{"formula": "Mg2Pd", "sg": "Fd-3m", "case": "r2SCAN structure", "xc": "PBEsol", "product ρλ of resistivity and mean free path (constant mean free path) [×10⁻¹⁶ Ω m²]": 16.0}
{"formula": "GeHfOs", "sg": "P-62m", "xc": "TASK", "remark": "not checked against measurements; the lattice has imaginary phonons at 295 K in one or more functionals", "product ρλ of resistivity and mean free path (constant mean free path, along a) [×10⁻¹⁶ Ω m²]": 40.0, "product ρλ of resistivity and mean free path (constant mean free path, along c) [×10⁻¹⁶ Ω m²]": 7.37, "product ρλ of resistivity and mean free path (constant mean free path, averaged over directions) [×10⁻¹⁶ Ω m²]": 16.1}
{"formula": "Au2Ca", "sg": "Imma", "xc": "PBEsol", "remark": "not checked against measurements", "product ρλ of resistivity and mean free path (constant mean free path, along a) [×10⁻¹⁶ Ω m²]": 12.2, "product ρλ of resistivity and mean free path (constant mean free path, along b) [×10⁻¹⁶ Ω m²]": 20.5, "product ρλ of resistivity and mean free path (constant mean free path, along c) [×10⁻¹⁶ Ω m²]": 15.4, "product ρλ of resistivity and mean free path (constant mean free path, averaged over directions) [×10⁻¹⁶ Ω m²]": 15.3}
{"formula": "B6Nb5", "sg": "Cmmm", "case": "axes labelled so that a is shorter than b", "xc": "PBEsol", "remark": "not checked against measurements", "product ρλ of resistivity and mean free path (constant mean free path, along a) [×10⁻¹⁶ Ω m²]": 11.4, "product ρλ of resistivity and mean free path (constant mean free path, along b) [×10⁻¹⁶ Ω m²]": 12.1, "product ρλ of resistivity and mean free path (constant mean free path, along c) [×10⁻¹⁶ Ω m²]": 13.7, "product ρλ of resistivity and mean free path (constant mean free path, averaged over directions) [×10⁻¹⁶ Ω m²]": 12.3}